First-principles data

stannite Cu₂CdSnSe₄, point defect W_{Sn}, 1 in 4 by DFT-PBEsol (remark: doubtful: the moment doesn't fit the electron count, so bands are partly filled on this k-mesh) → total spin moment per cell 0.518 Bohr magnetons, largest on-site spin moment 0.320 Bohr magnetons
CaBiS2Br (C2/m), As substituting for S (4-fold site), 1 in 12 by DFT (r2SCAN) → total spin moment per cell 1 Bohr magnetons, largest on-site spin moment 0.537 Bohr magnetons
BaLaFeBiO6 (Cm), neutral H interstitial, 30-atom cell by HSEsol → total spin moment per cell 13 Bohr magnetons, largest on-site spin moment 4.038 Bohr magnetons
Hf₃Zr₂SSe₉ (P3m1, trigonal), point defect Bi_{Se} (site 1 of 9), 1 in 36 by HSE06+D3(BJ) (remark: doubtful) → total spin moment per cell 0.000 Bohr magnetons, largest on-site spin moment 0.000 Bohr magnetons
wurtz-kesterite Ag₂ZnSiS₄, point defect Sb_{Si}, 1 in 4 by DFT (r2SCAN) → total spin moment per cell 1 Bohr magnetons, largest on-site spin moment 0.203 Bohr magnetons
rock-salt NpN, neutral point defect Va_{Np}, 32-atom cell by DFT-PBEsol (remark: doubtful) → total spin moment per cell 43.63 Bohr magnetons
Li₆S₂Se (C2/m, monoclinic), point defect As_{S}, 1 in 8 by DFT (LDA) → total spin moment per cell 1 Bohr magnetons, largest on-site spin moment 0.494 Bohr magnetons
MgZnMo₂N₄ (P3̄m1, trigonal), neutral point defect Va_{N} (next to 3 Mg and 3 Mo), 32-atom cell by BLYP (remark: doubtful) → total spin moment per cell 0.441 Bohr magnetons, largest on-site spin moment 0.135 Bohr magnetons
B1 CaO, point defect In_{Ca}, 1 in 27 by DFT (r2SCAN) → total spin moment per cell 1 Bohr magnetons, largest on-site spin moment 0.275 Bohr magnetons
Sr₃CaHf₄O₁₂ (Pm, monoclinic), point defect Sc_{Hf} (site 2 of 2), 1 in 8 by r2SCAN+rVV10 → total spin moment per cell 0.998 Bohr magnetons, largest on-site spin moment 0.129 Bohr magnetons
beta-GaN, point defect Te_{Ga}, 1 in 16 by BEEF-vdW (remark: doubtful: the moment doesn't fit the electron count, so bands are partly filled on this k-mesh) → total spin moment per cell 0.630 Bohr magnetons, largest on-site spin moment 0.119 Bohr magnetons
RbCd₄P₂As (R3̄m, rhombohedral), neutral point defect Va_{P}, 32-atom cell by BEEF-vdW (remark: doubtful) → total spin moment per cell 0.335 Bohr magnetons, largest on-site spin moment 0.018 Bohr magnetons
PtS₂O₈ (C2/m, monoclinic), point defect Sb_{Pt}, 1 in 4 by RS-DDH → total spin moment per cell 1 Bohr magnetons, largest on-site spin moment 0.373 Bohr magnetons
Cu3Au-type Pd₃Sn, point defect Ru_{Sn}, 1 in 8 by r2SCAN+rVV10 (remark: doubtful: the moment doesn't fit the electron count, so bands are partly filled on this k-mesh) → total spin moment per cell 4.297 Bohr magnetons, largest on-site spin moment 2.614 Bohr magnetons
CuBC₄N₄ (P4̄3m, cubic), point defect Sb_{C}, 1 in 16 by DFT (LDA) (remark: doubtful) → total spin moment per cell 0.335 Bohr magnetons, largest on-site spin moment 0.032 Bohr magnetons
La₂BiSbTe₂ (P4̄m2, tetragonal), neutral point defect Bi_{Te}, 24-atom cell by DFT (r2SCAN) (remark: doubtful: the moment doesn't fit the electron count, so bands are partly filled on this k-mesh) → total spin moment per cell 0.637 Bohr magnetons, largest on-site spin moment 0.274 Bohr magnetons
Ca₄Al₆O₁₃ (I4̄3m, cubic), point defect As_{O} (3-fold site), 1 in 26 by optB86b-vdW → total spin moment per cell 1 Bohr magnetons, largest on-site spin moment 0.353 Bohr magnetons
Rb₃Na₂AuSb₂ (R3̄m, rhombohedral), point defect Si_{Sb}, 1 in 8 by DFT (r2SCAN) → total spin moment per cell 1 Bohr magnetons, largest on-site spin moment 0.220 Bohr magnetons
Al₂BiSbO₈ (Cmmm, orthorhombic), neutral point defect Va_{Al}, 24-atom cell by BEEF-vdW → total spin moment per cell 2.97 Bohr magnetons, largest on-site spin moment 0.456 Bohr magnetons
Cu₂CdSiS₄ (Pmn2₁, orthorhombic), point defect Co_{Cd}, 1 in 4 by DFT-PBEsol → total spin moment per cell 3 Bohr magnetons, largest on-site spin moment 2.019 Bohr magnetons
delafossite CuInO2 (R-3m), Bi substituting for Cu, 1 in 7 by WC (remark: doubtful: the moment doesn't fit the electron count, so bands are partly filled on this k-mesh) → total spin moment per cell 1.336 Bohr magnetons, largest on-site spin moment 0.433 Bohr magnetons
Sr₂GeSe₄ (Ama2, orthorhombic), point defect As_{Se} (3-fold site), 1 in 16 by DFT (LDA) → total spin moment per cell 1 Bohr magnetons, largest on-site spin moment 0.276 Bohr magnetons
Mo3VSe4Te4 (P3m1), S substituting for Te (site 4 of 4), 8.33% S by r2SCAN+rVV10 → total spin moment per cell 2.982 Bohr magnetons, largest on-site spin moment 1.097 Bohr magnetons
antiperovskite Ba3SnO (Pm-3m), Br substituting for O, 1 in 8 by B3LYP → total spin moment per cell 3 Bohr magnetons, largest on-site spin moment 0.029 Bohr magnetons